Simulation summary

According to r²SCAN+SOC, tetragonal Ti3Pt2Al (P4/mmm) has a volume of 15.5 Å³/atom.